First-principles data

ZnO, Os dopant on a Zn site, charge +3, spin 1/2, about Cs symmetry, nucleus: Os with 5 O at 1.79 to 2.07 Å, part of the defect and with the most spin
functional: DD-PBE0 on HSE06 geometries
remark: transition-metal guests' couplings missed their lab check; much of the isotropic part may be the PAW potential's error; the PAW potential made test molecules' isotropic parts too large; the orbital term is left out, and may be large; the isotropic part lacks core polarization
¹⁸⁹Os HFC constant a_iso: -333 MHz

reaction Ir(MeCp)(cod)* → Ir(MeCp)* + cod* on Ir(111) precovered with 5.0 O per nm², 1.61 nm² cell, cod: 1,5-cyclooctadiene
functional: harmonic transition-state theory on RPBE//rev-vdW-DF2
remark: the barrier may be too high, as the path starts above the reactants' lowest state; DFT didn't follow the whole path; may be too fast, as any rise to the separated fragments isn't counted
log10 of the reactive uptake coefficient at 300 °C, excluding site blocking by the layer: -32.5

a-SiO2 (4.1 F/nm²), etch step (*O)SiF3 + CHF3(g) → *OCHF2 + SiF4(g) (CHF3 breaking the last Si-O back bond; once the site has reacted with 2 HF), Si center with bond distances of 1.56, 1.57 and 1.57 Å to F and 1.60 Å to O before reaction, 1.60 Å bond cleaved, 1.45 nm² simulation cell
functional: HSE06-D3(BJ)//r2SCAN+rVV10 with a ωB97M-V cluster correction
remark: not checked against measurements; a better way to the gas may need less; one patch of a glass that a learned potential made; one site of one small amorphous model; the surface is metastable, as it has a lower form
energy required to desorb the volatile reaction product: 0.27 eV

freestanding Al2O3 thin film with (010) surfaces and 7 cation layers derived from the bulk θ structure (C2/m), indices defined for lattice constants 11.8, 2.9, 5.6 Å, nothing adsorbed
functional: r2SCAN+rVV10
remark: not checked against measurements
effective CN in cation plane 1, numbered from the surface inward and averaged over both faces: 4.2

bilayer of α-In2Se3-type In2S3 (fourfold side down) on α-In2Se3-type In2S3 (fourfold side up) midway between AcBbA BcCaB and AcBbA CaAbC stacking, 8 GPa pressure applied perpendicular to the layers, first letter is the lowest site, anion sites in capitals
functional: optB86b-vdW
remark: not checked against measurements; a layer's own planes slip at some shifts, so it may keep its form only by symmetry
energy (enthalpy) relative to AcBbA BcCaB stacking: 89.53 meV per unit cell
interlayer spacing d (between the facing atomic planes): 2.420 Å

first intermediate in the aqueous cleavage of the Si-H bond of SiH2(NH2)-H (a cluster model of hydrogen-rich nitride or polysilazane) by HF2⁻, 3 further explicit waters, etchant at 1 mol/L, associative path; at this point: adduct
functional: B3LYP-D4/C-PCM
Si–H(leaving group) distance: 1.482 Å
interatomic distance between Si and F in the new bond: 1.756 Å
entering group–reaction centre–leaving group bond angle: 94 deg

clean β2(2×4)-reconstructed InAs(001), reaction AsH3(g) → AsH2* + H* (dissociative adsorption; AsH2 goes to the In atom and H to the As atom) at a threefold atom at the trench's edge and the dimer atom that it bears (bare In and bare As), A = 2.96 nm² per surface cell
functional: r2SCAN+rVV10
remark: not checked against measurements
reactant adsorption energy (negative if bound): -0.57 eV
reaction energy with the separated reactants as the zero of energy, to the product: -0.85 eV

gaseous c-C4H8, name: cyclobutane
functional: G0W0@ωB97X-D3(BJ)//ωB97X-D3(BJ)
ionisation energy of occupied level 1, counted from the highest, degenerate levels grouped: 11.2 eV
ionisation energy of occupied level 2, counted from the highest, degenerate levels grouped: 11.8 eV
ionisation energy of occupied level 3, counted from the highest, degenerate levels grouped: 12.5 eV
ionisation energy of occupied level 4, counted from the highest, degenerate levels grouped: 13.8 eV
ionisation energy of occupied level 5, counted from the highest, degenerate levels grouped: 16.3 eV
ionisation energy of occupied level 6, counted from the highest, degenerate levels grouped: 16.5 eV

HfZrO4 [Pc], La dopant on a Hf site next to a W dopant on a Hf site, alloy with ordered site occupancies, energetically preferred defect structure taken separately for each charge
functional: HSE06
remark: not checked against measurements
trap level E_t − E_v (0/1+): 3.25 eV
pressure coefficient of the (+1/0) charge transition level with respect to the valence band edge: 0 meV/GPa
pressure coefficient of the depth of the (+1/0) charge transition level below the conduction band edge: 11 meV/GPa

cubic CoAl [Pm-3m], constant hydrostatic P = 4 GPa, tension ∥ [111], other σ_ij relaxed, σ and ε referenced to the state under P alone
functional: PBEsol
remark: not checked against measurements
ideal tensile strength (ITS, first local maximum in true stress): 32.3 GPa
ε_eng at peak tensile stress: 25 %

aqueous conversion of [Fe(C5H7O2)2(H2O)2]⁺ (octahedral, sextet, ligand bound by 4 carbonyl O) to [Fe(C5H7O2)2(H2O)]⁺ (trigonal bipyramidal, sextet, ligand bound by 4 carbonyl O), balanced by liquid water; ligand, in any protonation state: acetylacetonate
functional: ωB97M-V/SMD//B3LYP-D4 with no outer waters
remark: not checked against measurements
change in standard Gibbs free energy at 25 °C: 25.2 kJ/mol

rock-salt CaO with 2 Sr for Ca in 16 formula units, one quasi-random cell, stress-free, space group Fmmm
functional: r2SCAN+rVV10
remark: not checked against measurements
ECoN(Ca): 6
maximum Ca displacement from the ideal position: 0.04 Å
maximum O displacement from the ideal position: 0.10 Å

HF(aq) cleavage of Si-O in Si(C6H5)(OH)2-OSiH3, a model cluster for a low-k film or a monolayer of silane, associative attack at 1 molar etchant, with 3 more water molecules included explicitly
functional: ωB97M-V/SMD//B3LYP-D4
remark: this method missed its lab check
electronic energy of the post-reaction complex with respect to the separated reactants: -54.2 kJ/mol

HfSiO4 [I41/amd], B on Si's site next to a vacancy of O, charge 0, spin 1/2, about Cs symmetry, nucleus: Si with 4 O at 1.62 to 1.63 Å, 3.6 Å from the atom with the most spin
functional: HSE06
integrated spin magnetization in the atom's Voronoi volume: 0.003 electrons
s contribution to the site's PAW-sphere spin magnetisation: 0.001 electrons
N_p↑ − N_p↓ in the atom's PAW sphere: 0.002 electrons

amorphous In-Ga-Zn oxide (In:Ga:Zn = 1:4:1), O atom (neighbours Ga at 1.79 Å (which has 4 O), Ga at 1.95 Å (5 O), Zn at 1.97 Å (4 O)), defect-free, quenched sample 6
functional: HSE06 ΔSCF on r2SCAN geometries
remark: not checked against measurements; a learned potential made the glass
O 1s core-level shift (CLS) from the mean O binding energy in the pristine film: -0.32 eV

reaction 3 HfSi(s) + Si3H8(g) → 3 HfSi2(s) + 4 H2(g)
functional: rev-vdW-DF2
remark: not checked against measurements
electronic reaction energy ΔE_r: -1.06 eV
reaction Gibbs energy at 200 °C with all gaseous species at partial pressures of 1 bar: -2.54 eV
reaction Gibbs energy at 300 °C with all gaseous species at partial pressures of 1 bar: -2.81 eV
reaction Gibbs energy at 400 °C with all gaseous species at partial pressures of 1 bar: -3.09 eV

monoclinic HfO2, W dopant on a Hf site next to the O vacancy, on an O site with 3 Hf neighbours (mean bond length 2.08 Å), total moment 2 μB at q = +2 and 1 μB at q = +1, metastable geometry at q = +2 and +1
functional: HSE06 + one-dimensional multiphonon theory
remark: other routes probably dominate; such values missed their lab check badly, and real capture can be far faster
direct multiphonon electron capture cross-section at 300 K, charge state +2: 1.7e-20 cm²
direct multiphonon electron capture cross-section at 150 K, charge state +2: 2.8e-21 cm²
direct multiphonon electron capture cross-section at 450 K, charge state +2: 9.2e-20 cm²
electron trapping coefficient at 300 K via direct multiphonon emission, trap charge state +2 prior to capture: 1.6e-13 cm³/s
activation energy of the electron capture cross-section near 300 K, charge state +2: 0.10 eV

amorphous In-Zn oxide (In:Zn = 1:5), O atom (bonded to 1 In and 3 Zn; 3.41 Å from the defect) at an O vacancy holding one H (charge +1; as H on metal; the missing O was bonded to 1 In and 3 Zn; nearest metals Zn at 2.1 Å, Zn at 2.2 Å, Zn at 2.4 Å, In at 2.4 Å and Zn at 3.1 Å)
functional: r2SCAN
remark: such values missed their lab check; a learned potential made the glass
¹⁷O quadrupolar coupling constant C_Q: 3.07 MHz
quadrupole asymmetry parameter η: 0.66

layered hexagonal (held flat) AlN with Ga on 12.5% of the cation sites and Lu on 12.5% of the cation sites, stress-free, one quasi-random Al36Ga6Lu6N48 cell
functional: HSE06 on r2SCAN+rVV10 geometries
remark: this method missed its lab check
calculated electronic band gap (counting any defect levels): 3.73 eV

O/InP(110) (single adatom, bare surface)
functional: r2SCAN+rVV10
minimum adatom–P distance in the ground-state adsorption geometry: 1.51 Å
adatom height at the lowest-energy site, relative to the outermost atom of the clean surface: 0.98 Å
Bader charge in the ground-state adsorption site: -1.43 e
absolute value of the Hirshfeld-projected spin moment on the adatom, most stable site: 0.00 Bohr magnetons

amorphous Ga-Zn mixed oxide with a molar Ga-to-Zn ratio of 2:1, O atom (bonded to 2 Ga and 1 Zn; 3.62 Å from the defect) at an O vacancy holding one H (charge -1; as H on metal; the missing O was bonded to 2 Ga and 1 Zn; nearest metals Ga at 1.7 Å, Zn at 2.0 Å, Ga at 2.5 Å, Zn at 3.0 Å and Ga at 3.1 Å)
functional: LAK on r2SCAN geometries
remark: such values missed their lab check; a learned potential made the glass; metals trap two of the electrons
¹⁷O quadrupolar coupling constant C_Q: 5.97 MHz

clean (110) surface of copper, O atom (in C6H5CoO; bonded to C) of the adsorbed product of the step CoCp(CO)2 → Co(C5H5)(CO)* + CO*, adsorbed at a surface density of 0.93 × 10¹⁴ per cm²
functional: r2SCAN ΔSCF on r2SCAN+rVV10 geometries
remark: not checked against measurements; the product may have lower forms
ΔE_B(O 1s) + Φ(adsorbate-free surface), relative to gaseous (C5H5)Co(CO)2, O bonded to C: -3.35 eV
initial-state part of the O 1s shift (relative to O bonded to C in gaseous CoCp(CO)2, after adding the adsorbate-free surface's work function): -0.33 eV
final-state (screening) part of the O 1s shift (relative to O bonded to C in gaseous CoCp(CO)2, after adding the adsorbate-free surface's work function): -3.02 eV

H interstitial near the interface of pseudomorphic In0.5Ga0.5P with GaAs(001), 5.3 Å into the In0.5Ga0.5P from interface 1, bonded to 1 P at charge +1, bonded to 1 Ga at charge -1, Fermi level at the VBM of GaAs, against H2 molecules
functional: r2SCAN
remark: one site in one model; not checked against measurements
formation energy of the defect with charge q = 0: 1.79 eV

antiparallel bilayer of Sb2Te3 in AbCaB CbAcB stacking, sites labeled bottom to top, uppercase for anions and lowercase for cations
functional: rev-vdW-DF2
remark: not checked against measurements
VBM energy with the top-side vacuum level set to zero: -4.895 eV
E_C − E_vac,top: -4.459 eV

aqueous cleavage of the Si-B bond of SiH2(OH)-BH3⁻ (a cluster model of boron-doped silicon) by HF with H3O⁺, 3 extra explicit H2O, [preassociated etchant] = 1 M, direct route, no adduct
functional: DLPNO-CCSD(T)/CBS//B3LYP-D4 plus ωB97M-V/SMD solvation
remark: this method missed its lab check
largest free energy barrier at 25 °C measured from the reactants or any preceding minimum: 65.1 kJ/mol
common logarithm of the transition-state theory (TST) rate per bond per second with 1 molar pre-associated etchant at 25 °C: 1.4

Si [P63/mmc], hexagonal-diamond structure, in tension along [0001], other stresses relaxed
functional: r2SCAN
smallest silicon–silicon separation at maximum stress between atoms that were neighbours at zero strain: 2.38 Å
d_max(Si–Si) at peak stress over the neighbour pairs of the undeformed lattice: 2.77 Å

reaction of the HF2⁻ anion with InCl2(H2O)–NHIn(OH)2(H2O) (model compound for InN) that cleaves the In–N linkage in water, explicit solvation by 3 further H2O, 1 mol dm⁻³ etchant, mechanism in which the metal first coordinates the new ligand
functional: r2SCAN-D4/SMD//B3LYP-D4
remark: this method missed its lab check; the metal has fewer neighbors than in many solids, so may react far more easily than its film; the metal may hold too few waters; ωB97M-V's barriers on metals are below measured ones; forms with a further bridge, which can be much lower, were left out
Gibbs free energy barrier at 25 °C (largest rise from the reactants or any preceding minimum, including off-path minima): 62.5 kJ/mol
common logarithm of the transition-state theory (TST) rate per bond per second in 1 molar etchant at 25 °C: 1.8

surface reaction AlH2(CH3)* → AlH2* + CH3* over Al-terminated D0_23-ZrAl3(110)
functional: rev-vdW-DF2
TS Al···C distance (bond cleavage): 2.67 Å
TS imaginary mode frequency with a frozen slab (absolute value): 59 cm-1
Bader charge on the adsorbate in the transition state (net): -1.25 e
zero-point vibrational energy correction to the forward reaction barrier: -0.03 eV

Al(acac)(CH3) adsorbed on the Al termination of Ni2Al3(10-11), acac: acetylacetonate
functional: RPBE//rev-vdW-DF2
remark: the same calculation in rev-vdW-DF2 missed its lab check
formation energy relative to Al(s), CH4(g), H2O(g) and H2(g): 4.30 eV

cubic GaP [F-43m], Ga recoil, 35.7 eV PKA bonded to 4 P, 144-atom supercell, 0 K, recoil along [1 1 0.17], 28° from the direction to a bonded neighbor, impact parameter 0.5 Å relative to the Ga atom 3.8 Å ahead, single trajectory
functional: r2SCAN molecular dynamics
potential energy relative to the perfect crystal at 57.6 fs: 17.44 eV
potential energy relative to the perfect crystal at 86.4 fs: 22.83 eV
potential energy relative to the perfect crystal at 130.55 fs: 26.90 eV
potential energy relative to the perfect crystal at 194.48 fs: 25.86 eV
potential energy relative to the perfect crystal at 291.74 fs: 22.76 eV
potential energy relative to the perfect crystal at 434.2 fs: 19.21 eV

amorphous In-Ga mixed oxide with a molar In-to-Ga ratio of 1:2, O atom (bonded to 1 In and 2 Ga; 2.97 Å from the defect) at interstitial H (charge -1; as a hydroxyl; nearest metals Ga at 2.4 Å, Ga at 2.5 Å, Ga at 2.8 Å, In at 2.9 Å and In at 3.2 Å)
functional: r2SCAN
remark: such values missed their lab check; a learned potential made the glass; metals trap two of the electrons, and in HSE06 such forms are almost never as stable as charge +1; includes a lasting rearrangement of the glass
¹⁷O quadrupolar coupling constant C_Q: 4.62 MHz
quadrupole asymmetry parameter η: 0.19

antipolar orthorhombic (Pbca) HfO2 with La on 3.12% of the cation sites and V on 3.12% of the cation sites, stress-free, one quasi-random Hf30LaVO64 cell
functional: HSE06 on r2SCAN+rVV10 geometries
remark: not checked against measurements
calculated electronic band gap (counting any defect levels): 3.00 eV